First-principles data

| Compound | Space group | System | Method | Remark | Result |
|---|---|---|---|---|---|
| W$_{3}$NbSe$_{7}$Te | P3m1 | - | rVV10 | - | density of states within about 0.4 eV of the Fermi level 0.309 states/eV per atom |
| Pt$_{2}$Se$_{3}$S | C2/m | - | rev-vdW-DF2 | - | density of states within about 0.4 eV of the Fermi level 0.277 states/eV per atom |
| VGa3 | I4/mmm | Sn substituting for Ga (site 2 of 2), 1 in 27 | r2SCAN+rVV10 | - | density of states within about 0.4 eV of the Fermi level 0.286 states/eV per atom |
| Sn7Ge4Si3 | Cm | Al substituting for Ge (next to 3 Ge and 1 Sn), 1 in 12 | DFT-PBEsol | - | density of states within about 0.4 eV of the Fermi level 0.135 states/eV per atom |
| Co$_{2}$BaS$_{3}$ | Cmcm | nitrogen dopant on a sulfur site (N$_{\mathrm{S}}$) (4-fold site), 1 out of 12 | DFT-PBEsol | - | density of states within about 0.4 eV of the Fermi level 0.749 states/eV per atom; spin polarisation near the Fermi level 6.80 %; net spin moment of the cell 6.775 μB; largest spin moment on one atom 0.783 μB |
| AlGa$_{4}$Cu | I4/mcm | - | DFT-r2SCAN | - | density of states within about 0.4 eV of the Fermi level 0.289 states/eV per atom |
| SrCu3Ge2 | P63/mmc | Ag substituting for Cu (7-fold site), 1 in 18 | rev-vdW-DF2 | - | density of states within about 0.4 eV of the Fermi level 0.383 states/eV per atom |
| Ge$_{2}$C | I4$_{1}$/amd | - | DFT-HSE06 | - | density of states within about 0.4 eV of the Fermi level 0.078 states/eV per atom |
| La$_{8}$P$_{4}$SeS$_{2}$ | C2/m | - | rev-vdW-DF2 | - | density of states within about 0.4 eV of the Fermi level 0.603 states/eV per atom |
| Sn$_{2}$In$_{7}$Ag$_{3}$ | P3m1 | neutral tin on the indium site (Sn$_{\mathrm{In}}$) (site 2 of 7), periodic cell with 36 atoms | DFT-r2SCAN | - | density of states within about 0.4 eV of the Fermi level 0.372 states/eV per atom |
| AuMgCa$_{2}$ | P4/mmm | neutral calcium vacancy defect (v$_{\mathrm{Ca}}$), periodic cell with 32 atoms | DFT (LDA) | - | density of states within about 0.4 eV of the Fermi level 0.717 states/eV per atom |
| Hf$_{5}$Sc$_{3}$N$_{8}$ | R-3m | neutral hafnium on the scandium site (Hf$_{\mathrm{Sc}}$), periodic cell with 32 atoms | DFT-r2SCAN | - | density of states within about 0.4 eV of the Fermi level 0.261 states/eV per atom |
| SnGePbSi$_{5}$ | Cm | neutral tin vacancy defect (v$_{\mathrm{Sn}}$), periodic cell with 32 atoms | DFT-r2SCAN | - | density of states within about 0.4 eV of the Fermi level 0.232 states/eV per atom |
| ZrTa3C4 | I4/mmm | neutral Ta vacancy (site 1 of 2), 40-atom cell | OFR2 | - | density of states within about 0.4 eV of the Fermi level 0.263 states/eV per atom |
| CoFe$_{3}$Mn$_{2}$Sc$_{2}$C$_{2}$ | Fmmm | - | DFT-PBEsol | - | density of states within about 0.4 eV of the Fermi level 0.992 states/eV per atom; spin polarisation near the Fermi level -27.19 %; largest spin moment on one atom 1.408 μB; magnetocrystalline anisotropy (positive for an easy axis) -0.100 meV/atom; magnetocrystalline anisotropy per volume (positive for an easy axis) -1.457 MJ/m³; orbital moment of the most magnetic element 0.036 μB |
| D022 Pt$_{3}$V | I4/mmm | nickel dopant on a platinum site (Ni$_{\mathrm{Pt}}$) (site 1 of 2), 1 out of 24 | BEEF-vdW | - | density of states within about 0.4 eV of the Fermi level 0.958 states/eV per atom; spin polarisation near the Fermi level 22.36 %; net spin moment of the cell 4.203 μB; largest spin moment on one atom 0.832 μB |
| Mo$_{13}$Ti$_{3}$ | Amm2 | niobium dopant on a molybdenum site (Nb$_{\mathrm{Mo}}$) (site 6 of 7), 1 out of 26 | DFT-HSE06 | - | density of states within about 0.4 eV of the Fermi level 0.538 states/eV per atom |
| Nb3Ni | Pm-3n | Fe substituting for Ni, 1 in 8 | r2SCAN+rVV10 | - | density of states within about 0.4 eV of the Fermi level 1.016 states/eV per atom |
| AlPt$_{2}$LaSi | P4/nmm | neutral aluminum on the platinum site (Al$_{\mathrm{Pt}}$) (5-fold site), periodic cell with 40 atoms | WC | - | density of states within about 0.4 eV of the Fermi level 0.616 states/eV per atom |
| MnCuYGe$_{2}$ | I-4m2 | neutral germanium on the copper site (Ge$_{\mathrm{Cu}}$), periodic cell with 25 atoms | DFT-HSE06 | - | density of states within about 0.4 eV of the Fermi level 0.245 states/eV per atom; spin polarisation near the Fermi level -15.36 %; net spin moment of the cell 18.48 μB; largest spin moment on one atom 3.925 μB |
| AlCoNb | Pnma | - | N12 | - | density of states within about 0.4 eV of the Fermi level 0.786 states/eV per atom |
| Hf3Se4Te2 | P3m1 | neutral Te vacancy (site 2 of 2), 36-atom cell | DFT (LDA) | - | density of states within about 0.4 eV of the Fermi level 0.295 states/eV per atom |
| InTi$_{4}$N$_{2}$S | P-6m2 | cadmium dopant on an indium site (Cd$_{\mathrm{In}}$), 1 out of 4 | DFT (LDA) | - | density of states within about 0.4 eV of the Fermi level 0.483 states/eV per atom |
| Co$_{7}$Hf$_{4}$Ge$_{6}$ | Im-3m | iron dopant on a germanium site (Fe$_{\mathrm{Ge}}$), 1 out of 12 | DFT-r2SCAN | doubtful | density of states within about 0.4 eV of the Fermi level 0.332 states/eV per atom; spin polarisation near the Fermi level 6.08 %; net spin moment of the cell 4.007 μB; largest spin moment on one atom 2.933 μB |